Computed values

Q: What does r²SCAN give for an O atom (bonded to 2 Ga and 1 Zn; 3.10 Å from the defect) (the lower in coupling of 2 such) at interstitial H (charge +1; as a hydroxyl; nearest metals Zn at 2.4 Å, Ga at 2.4 Å, Ga at 2.6 Å, Zn at 2.6 Å and Ga at 2.8 Å) in amorphous Ga-Zn oxide (Ga:Zn = 2:1) (remark: such values missed their lab check; a learned potential made the glass; includes a lasting rearrangement of the glass)?
A: The ¹⁷O NMR quadrupolar coupling parameter C_Q is -5.72 MHz and the quadrupolar asymmetry parameter η_Q is 0.81.

Task: estimate the LAK on r2SCAN geometries result for an O atom (bonded to 1 In and 2 Ga; 3.96 Å from the defect) at interstitial H (charge +1; as a hydroxyl; nearest metals Ga at 2.4 Å, In at 2.6 Å, Ga at 2.7 Å, In at 2.7 Å and Ga at 2.8 Å) in a-In-Ga-O (cation ratio In:Ga = 2:1) (remark: such values missed their lab check; a learned potential made the glass).
Answer: ¹⁷O NMR quadrupolar coupling parameter C_Q 5.38 MHz

Task: estimate the r²SCAN result for an O atom (bonded to 1 Ga and 3 Zn; 2.89 Å from the defect) at interstitial H (charge +1; as a hydroxyl; nearest metals Zn at 2.4 Å, Zn at 2.4 Å, Zn at 2.4 Å, Zn at 2.7 Å and Ga at 2.7 Å) in amorphous Ga-Zn oxide (Ga:Zn = 1:1) (remark: such values missed their lab check; a learned potential made the glass).
Answer: ¹⁷O NMR quadrupolar coupling parameter C_Q 3.61 MHz and quadrupolar asymmetry parameter η_Q 0.72

Task: estimate the LAK on r2SCAN geometries result for an O atom (bonded to 4 Ga; 3.81 Å from the defect) at an O vacancy holding one H (charge +1; as H on metal; the missing O was bonded to 3 Ga; nearest metals Ga at 1.9 Å, Ga at 2.0 Å, Ga at 2.1 Å, Ga at 3.0 Å and Ga at 3.5 Å) in a-Ga-Zn-O (cation ratio Ga:Zn = 5:1) (remark: such values missed their lab check; a learned potential made the glass).
Answer: ¹⁷O NMR quadrupolar coupling parameter C_Q 1.73 MHz

Task: estimate the HSE06 on r2SCAN geometries result for an O atom (neighbours Zn at 1.97 Å (which has 4 O), Zn at 2.00 Å (3 O), Zn at 2.06 Å (4 O), Zn at 2.16 Å (4 O); 1.76 Å from the defect) at an O vacancy holding one H (charge -1; as H on metal; the missing O was bonded to 1 Ga and 3 Zn; nearest metals Ga at 1.7 Å, Zn at 1.8 Å, Zn at 2.3 Å, Zn at 2.6 Å and Zn at 3.1 Å) in a-Ga-Zn-O (cation ratio Ga:Zn = 1:5) (remark: such values missed their lab check; a learned potential made the glass; it may ionize in a larger cell; metals trap two of the electrons, and in HSE06 such forms are almost never as stable as charge +1; the sign means little, as η is near 1).
Answer: ¹⁷O NMR quadrupolar coupling parameter C_Q 1.59 MHz and quadrupolar asymmetry parameter η_Q 0.94

Q: What does r2SCAN with semicore states give for an O atom (bonded to 1 In, 1 Ga and 1 Zn at 1.84 to 2.12 Å) in amorphous In-Ga-Zn oxide (In:Ga:Zn = 2:3:1) (defect-free, quenched sample 8) (remark: such values missed their lab check; a learned potential made the glass)?
A: The ¹⁷O NMR quadrupolar coupling parameter C_Q is 4.36 MHz.

Q: What does HSE06 on r2SCAN geometries give for an O atom (bonded to 2 In and 1 Ga; 2.93 Å from the defect) at an O vacancy holding one H (charge +1; as H on metal; the missing O was bonded to 2 In and 1 Ga; nearest metals Ga at 1.9 Å, In at 2.7 Å, Ga at 3.0 Å, Ga at 3.2 Å and In at 3.2 Å) in a-In-Ga-O (cation ratio In:Ga = 1:2) (remark: such values missed their lab check; a learned potential made the glass)?
A: The ¹⁷O NMR quadrupolar coupling parameter C_Q is 6.20 MHz.

Task: estimate the r²SCAN result for an O atom (bonded to 1 Ga and 2 Zn; 2.65 Å from the defect) at interstitial H (charge -1; as H on metal; nearest metals Zn at 1.7 Å, Zn at 1.7 Å, Ga at 2.6 Å, Ga at 3.1 Å and In at 3.3 Å) in non-crystalline In–Ga–Zn oxide with [In]:[Ga]:[Zn] = 1:4:1 (remark: such values missed their lab check; a learned potential made the glass; usually not the lowest form at this charge).
Answer: ¹⁷O NMR quadrupolar coupling parameter C_Q -4.62 MHz and quadrupolar asymmetry parameter η_Q 0.88

Q: What does LAK on r2SCAN geometries give for an O atom (bonded to 1 Ga and 3 Zn; 2.78 Å from the defect) at interstitial H (charge -1; as H on metal; nearest metals Zn at 1.8 Å, Zn at 1.8 Å, Zn at 2.5 Å, Zn at 2.7 Å and In at 3.0 Å) in amorphous In-Ga-Zn oxide (In:Ga:Zn = 1:1:2) (remark: such values missed their lab check; a learned potential made the glass; usually not the lowest form at this charge)?
A: The ¹⁷O NMR quadrupolar coupling parameter C_Q is -2.58 MHz.

Task: estimate the LAK on r2SCAN geometries result for an O atom (bonded to 1 In and 2 Zn; 2.78 Å from the defect) at two interstitial H from a split H2 (charge 0; as one H on metal and a hydroxyl; the metals nearest to either H are Zn at 1.7 Å, Zn at 2.0 Å, In at 2.5 Å, In at 2.6 Å and In at 2.6 Å) in amorphous In-Ga-Zn oxide (In:Ga:Zn = 5:1:3) (remark: such values missed their lab check; a learned potential made the glass).
Answer: ¹⁷O NMR quadrupolar coupling parameter C_Q 3.21 MHz

Task: estimate the r²SCAN result for an O atom (bonded to 2 Ga and 1 Zn; 3.93 Å from the defect) at interstitial H (charge -1; as H on metal; nearest metals Zn at 1.7 Å, Zn at 1.9 Å, Zn at 2.5 Å, Zn at 2.8 Å and Zn at 3.1 Å) in non-crystalline In–Ga–Zn oxide with [In]:[Ga]:[Zn] = 2:1:3 (remark: such values missed their lab check; a learned potential made the glass; usually not the lowest form at this charge; includes a lasting rearrangement of the glass).
Answer: ¹⁷O NMR quadrupolar coupling parameter C_Q 4.87 MHz and quadrupolar asymmetry parameter η_Q 0.43

Task: estimate the LAK on r2SCAN geometries result for an O atom (neighbours Zn at 1.93 Å (which has 4 O), Zn at 1.98 Å (4 O), Zn at 1.99 Å (4 O), In at 2.39 Å (5 O); 2.51 Å from the defect) at interstitial H (charge -1; as H on metal; nearest metals In at 1.8 Å, In at 2.1 Å, Zn at 2.2 Å, Zn at 2.4 Å and Zn at 3.2 Å) in non-crystalline In–Ga–Zn oxide with [In]:[Ga]:[Zn] = 1:1:4 (remark: such values missed their lab check; a learned potential made the glass; usually not the lowest form at this charge).
Answer: ¹⁷O NMR quadrupolar coupling parameter C_Q -1.78 MHz and quadrupolar asymmetry parameter η_Q 0.34